At the PBEsol on HSE06 geometries level, Y on Al's site next to a vacancy of Al in wurtzite AlN in P63mc (charge -1, spin 1, about Cs symmetry, nucleus: Al with 4 N at 1.86 to 1.89 Å, 1.86 Å from the atom with the most spin, mean of 2 alike) shows a quadrupole coupling eQVzz/h of ²⁷Al of 3.35 MHz and a net spin on the atom (in its Voronoi cell) of -0.001 electrons.
At the HSE06 level, the Nb-vacancy pair (Nb_Zr–V_O) in m-zirconium(IV) oxide (charge 0, spin 1/2, on the O site with 4 Zr at a mean 2.21 Å, about C1 symmetry, nucleus: Zr with 6 O at 2.04 to 2.25 Å, 3.46 Å from the atom with the most spin) (remark: hardly checked against measurements for such a metal; the isotropic part lacks core polarization) shows an axial ⁹¹Zr hyperfine coupling b (A∥ = a + 2b) of -0.92 MHz.
According to transition-state theory on HSE06-D3(BJ)//r²SCAN+rVV10, the etch step (*Ge)2SiCl2 + Cl2(g) → (*Ge)SiCl3 + *GeCl (Cl2 breaking the Si-Ge back bond; once the site has reacted with 1 Cl2) on Si₀.₅Ge₀.₅(100)(2×1) with two Cl per dimer (one on each atom) (at the Si that starts bonded to Cl at 2.03, Cl at 2.09, Ge at 2.37 and Ge at 2.43 Å, whose 2.43 Å bond breaks, 1.22 nm² cell) (remark: r2SCAN+rVV10 missed its lab check on barriers; a lower path may exist; includes the strain of a crowded layer; one random arrangement of the alloy) has a log10 of the rate of crossing the barrier in s⁻¹ (from the gas at 1 Torr, per free site, 25 °C) of -4.9, a log10 of the rate of crossing the barrier in s⁻¹ (from the gas at 1 Torr, per free site, 250 °C) of -1.9, a log10 of the rate of crossing the barrier in s⁻¹ (from the gas at 1 Torr, per free site, 600 °C) of -0.1, a log10 of the rate constant of crossing the barrier in s⁻¹ (from the adsorbed state, 25 °C) of 1.6 and a log10 of the rate constant of crossing the barrier in s⁻¹ (from the adsorbed state, 250 °C) of 6.0.
According to ωB97X-D3(BJ), the gas-phase addition Mo((CH3)3CN)2Cl2 + SiH2Cl2 → Mo(SiH2ClNC(CH3)3)((CH3)3CN)Cl3 has a reaction entropy at 298 K and 1 bar of -198.7 J/(mol K) and a zero-point contribution to the reaction enthalpy of 7.9 kJ/mol.
At the r²SCAN+rVV10 level, the band of the rock of CH3 bonded to C (mixed with the skeletal bend at C bonded to two C and O; 8 modes per cell) at the reacting site after the step Si-H* + Ir(acac)3 → Si-Ir(acac)2* + Hacac on H-passivated Si(100)-2×1 surface made up of H–Si–Si–H dimers (1.2 nm² cell) (remark: the product may have lower forms) shows a share of the named motion in the band of 68 %.
At the r²SCAN-D4/SMD//B3LYP-D4 level, the aqueous cleavage of the Si-O bond of Si(CH3)2-O in the ring Si(CH3)2O(SiH2O) (a cluster model of a low-k organosilicate) by F⁻ (3 further explicit waters, etchant at 1 mol/L, associative path) (remark: this method missed its lab check) shows a Gibbs energy barrier at 25 °C (largest rise from the reactants or any minimum reached first) of 32.9 kJ/mol and a log10 of the Eyring rate per bond in s⁻¹ (25 °C, 1 mol/L of etchant) of 7.0.
According to rev-vdW-DF2, SiF₂I₂ adsorbed on the Co/Si-terminated CoSi₂(110) surface (remark: this method missed its lab check on binding energies) has a harmonic free energy of adsorption at 10 Pa (200 °C) of 0.49 eV, a harmonic free energy of adsorption at 10 Pa (300 °C) of 0.75 eV and a harmonic free energy of adsorption at 10 Pa (400 °C) of 1.01 eV.
According to HSE06, interstitial H next to interstitial O in monoclinic HfO2 in P21/c (net spin 1 μB at charge +2 and 0 μB at charge +1, in a metastable form at charge +1) (remark: the pair isn't bound at some charges; one vibration describes it poorly; one charge is only metastable; from an extrapolated curve; such values missed their lab check) has a Huang Rhys factor (charge +2, from the geometry of charge +1) of 51.